First-principles data

formula & space group & case & method & result \\
\hline
Al3 In1 N4 & Pmn2$_{1}$, orthorhombic & $\mathrm{F_{N}}$ center & the study of a defect (r²SCAN, against HSE06's band edges) & defect's formation energy in mid-gap, under the growth that favours it 2.22 eV \\
Ca1 Mg14 Pb1 Te16 & Pmm2, orthorhombic & $\mathrm{H_{i}}$ center & the study of a defect (r²SCAN, against HSE06's band edges) & defect's formation energy in mid-gap, under the growth that favours it 1.01 eV \\
Be3 Te4 Zn1 & P3m1, trigonal & $\mathrm{H_{i}}$ center & the study of a defect (r²SCAN+rVV10, against HSE06's band edges) & defect's formation energy in mid-gap, under the growth that favours it 1.18 eV \\
chalcopyrite CuGaS$_{2}$ & - & $\mathrm{H_{i}}$ center & the study of a defect (r²SCAN+rVV10, against HSE06's band edges) & defect's formation energy in mid-gap, under the growth that favours it 2.12 eV; formation energy of interstitial H⁺ at the valence-band top 1.02 eV \\
Br4 Cd1 In2 O2 & P2$_{1}$/c, monoclinic & $\mathrm{Zn_{In}}$ center & the study of a defect (r²SCAN+rVV10, against HSE06's band edges, with one trapped carrier's self-interaction removed) & defect's formation energy in mid-gap, under the growth that favours it 1.74 eV \\
Rb2 S4 Se1 Th1 Zn2 & Cmcm, orthorhombic & $\mathrm{V_{Se}}$ center & the study of a defect (r²SCAN, against HSE06's band edges) & defect's formation energy in mid-gap, under the growth that favours it 0.86 eV \\
Au1 S2 Y1 & R$\bar{3}$m, rhombohedral & $\mathrm{P_{S}}$ center & the study of a defect (r²SCAN+rVV10, against HSE06's band edges) & defect's formation energy in mid-gap, under the growth that favours it 2.97 eV \\
Cu2 Hf1 Rb2 Se4 & P4$_{2}$/mcm, tetragonal & $\mathrm{H_{i}}$ center & the study of a defect (r²SCAN, against HSE06's band edges, with one trapped carrier's self-interaction removed) & defect's formation energy in mid-gap, under the growth that favours it 1.92 eV \\
In1 Li1 O2 & R$\bar{3}$m, rhombohedral & $\mathrm{H_{i}}$ center & the study of a defect (r²SCAN, against HSE06's band edges) & defect's formation energy in mid-gap, under the growth that favours it -0.20 eV \\
In3AlSb4 & P-43m & interstitial H & the study of a defect (r²SCAN+rVV10, against HSE06's band edges) & defect's formation energy in mid-gap, under the growth that favours it 1.82 eV \\
F4 O4 Sn3 & C2/c, monoclinic & $\mathrm{V_{F}}$ center & the study of a defect (r²SCAN+rVV10, against HSE06's band edges) & defect's formation energy in mid-gap, under the growth that favours it 0.12 eV \\
In2 N12 Sn5 Zn5 & Cm, monoclinic & $\mathrm{O_{N}}$ center & the study of a defect (r²SCAN+rVV10, against HSE06's band edges) & defect's formation energy in mid-gap, under the growth that favours it -1.54 eV \\
anti-Ruddlesden-Popper Sr$_{4}$Sb$_{2}$O & - & $\mathrm{H_{i}}$ center & the study of a defect (r²SCAN, against HSE06's band edges) & defect's formation energy in mid-gap, under the growth that favours it 1.22 eV \\
In1 Li3 O3 & R$\bar{3}$, rhombohedral & $\mathrm{H_{i}}$ center & the study of a defect (r²SCAN+rVV10, against HSE06's band edges) & defect's formation energy in mid-gap, under the growth that favours it -0.21 eV \\
Bi1 O6 Rh1 W1 & P3, trigonal & $\mathrm{N_{O}}$ center & the study of a defect (r²SCAN, against HSE06's band edges) & defect's formation energy in mid-gap, under the growth that favours it 2.74 eV \\
Cl1 Mo1 Se1 & F$\bar{4}$3m, cubic & $\mathrm{H_{i}}$ center & the study of a defect (r²SCAN+rVV10, against HSE06's band edges) & defect's formation energy in mid-gap, under the growth that favours it 2.12 eV \\